First-principles data

r2SCAN predicts that Fe substituting for Pt in MgPt2In [P4/mmm] (1 in 16) has an energy of substitution of 1.90 eV.
PET-OMAD-S (machine-learned potential) gives Te substituting for As (6-fold site) in WAs2 [C2/m] (1 in 24) an energy of substitution of 1.39 eV.
r2SCAN predicts that Fe substituting for Ru in WMoRu3Co3 [P-6m2] (1 in 9) has an energy of substitution of 0.66 eV.
r2SCAN-L gives Zn substituting for Ga (next to 4 As) in GaAlAsSb [R3m] (1 in 8) (remark: doubtful: it includes the strain energy of another functional's geometry) an energy of substitution of 0.41 eV.
PBEsol gives N incorporated on the Te sublattice (N_Te) (12-fold site) in keithconnite (Pd20Te7) (1 in 7) an energy of substitution of 4.38 eV.
PET-MAD-S 1.6 (machine-learned potential) gives Lu incorporated on the Sc sublattice (Lu_Sc) in hexagonal Sc3RuAl3Sn2 [P-62m] (1 in 9) an energy of substitution of -0.06 eV.
HSE06 gives As incorporated on the Si sublattice (As_Si) (site 3 of 5) in orthorhombic VCoNi3Si7 [Amm2] (1 in 14) an energy of substitution of 0.99 eV.
r2SCAN predicts that Ge incorporated on the Sb sublattice (Ge_Sb) (next to 4 Ga) in orthorhombic ordered Ga0.75Al0.25Sb [C2221] (1 in 16) (remark: doubtful) has an energy of substitution of 0.62 eV.
LDA predicts that Ag incorporated on the Ru sublattice (Ag_Ru) in tetragonal Ti3MoRu2 [P4/mmm] (1 in 8) (remark: doubtful: it includes the strain energy of another functional's geometry) has an energy of substitution of 1.69 eV.
PBEsol predicts that Nb incorporated on the Pb sublattice (Nb_Pb) in pyrite-type lead dioxide (1 in 16) has an energy of substitution of -6.76 eV.
r2SCAN+D3(BJ) predicts that In incorporated on the Zn sublattice (In_Zn) in monoclinic Ba2ZnNAs [P21/m] (1 in 8) (remark: doubtful: it includes the strain energy of another functional's geometry) has an energy of substitution of 0.89 eV.
PET-OMat-S (machine-learned potential) predicts that Fe incorporated on the Ga sublattice (Fe_Ga) in β-gallium(II) sulfide (1 in 16) (remark: doubtful: it includes the strain energy of another functional's geometry) has an energy of substitution of 1.70 eV.
r2SCAN+SOC predicts that Ta incorporated on the Nb sublattice (Ta_Nb) in tetragonal Nb2Pd9Bi [P4/mmm] (1 in 4) has an energy of substitution of -0.20 eV.
PBEsol predicts that Zn incorporated on the Al sublattice (Zn_Al) (site 6 of 7) in monoclinic GaAl7P3As5 [Pm] (1 in 14) has an energy of substitution of 1.26 eV.
HSE06 predicts that S incorporated on the N sublattice (S_N) (site 1 of 3) in orthorhombic Hf2Zr4CN5 [Pmmm] (1 in 20) has an energy of substitution of 2.37 eV.
r2SCAN gives Lu incorporated on the Sc sublattice (Lu_Sc) in rock-salt scandium nitride [Fm-3m] (1 in 16) an energy of substitution of 0.43 eV.